Simulation summary

the study of doping limits (r2SCAN, against HSE06's band edges) run on Al₂SeO₆ (space group Pnnm) finished: VBM-referenced Fermi energy at the hole-doping limit = 0.64 eV
the study of doping limits (r2SCAN, against HSE06's band edges) run on KBiO₂ (space group C2/c) finished: VBM-referenced Fermi energy at the hole-doping limit = 0.31 eV
the study of doping limits (r2SCAN+rVV10, against HSE06's band edges) run on ZrSnSe₄ (space group Imm2) finished: VBM-referenced Fermi energy at the hole-doping limit = -0.40 eV
the study of doping limits (r2SCAN, against HSE06's band edges) run on Ir₄Ge₅ (space group P-4c2) finished: VBM-referenced Fermi energy at the hole-doping limit = -0.39 eV